Simulation summary

r2SCAN meta-GGA run on Cd substituting for Ti at the (11-21)[1-100] symmetric tilt grain boundary in hcp Ti, one Cd atom per 0.25 nm² of boundary, pulled along its normal at 0 K with the lateral lattice held, 36-site bicrystal 5.1 Å across at its narrowest with boundaries 13 Å apart, strain counted from the clean bicrystal's length (remark: a lower structure of the boundary may exist; the cell's two boundaries interact; the boundary hardly binds this guest, so it's unlikely to reach this coverage; not fully relaxed) finished: radius of the largest void, to the nearest nucleus (at 18% strain) = 2.9 Å, largest lateral slip between neighbouring atoms (at 18% strain) = 1.4 Å